Computed values

Compound & Case & Method & Remark & IR intensity per cell with the field normal to the surface [km/mol] \\
\hline
β-Si3N4(0001) with 6.0 NH2 and 6.0 NH per nm² & band of the antisymmetric deformation of CH3 bonded to C (2 modes per cell) at the reacting site after the step N-H* + Si(nPr)Cl3 → N-Si(nPr)Cl2* + HCl, 1.5 nm² cell & DFT-PBEsol & not checked against measurements; the product may have lower forms & 7.4 \\
hydroxylated α-Al2O3(0001) (15.3 bridging OH/nm²) & band of the Mo-F stretch of F bonded to Mo (2 modes per cell) at the reacting site before the step O-MoF5* + H2O → O-MoF4(OH)* + HF (earlier: MoF6 binds at O-H and loses F as HF), simulation cell of 1.4 nm² & DFT-PBEsol & not checked against measurements & 89 \\
Ge(100)-2×1 saturated with one OH and one H per dimer (OH groups aligned on one side of the row) & band of the Ge-O stretch of O bonded to Ge and Hf (mixed with the Hf-O stretch of O bonded to Ge and Hf; the higher in wavenumber of 2 such; one mode per cell) at the reacting site after the step O-H* + Hf(NMe2)4 → O-Hf(NMe2)3* + HNMe2, simulation cell of 1.3 nm² & rev-vdW-DF2 & not checked against measurements; the product may have lower forms & 220 \\
SiO2 (amorphous, surface OH: 4.1 nm⁻²) & band of the wag of CH2 bonded to C and Si (mixed with the rock of CH3 bonded to C; one mode per cell) at the reacting site after the step O-H* + Si(nPr)(OMe)3 → O-Si(nPr)(OMe)2* + MeOH, simulation cell of 1.5 nm² & rev-vdW-DF2 & not checked against measurements; one small patch, and a learned potential made the glass; the product may have lower forms & 21 \\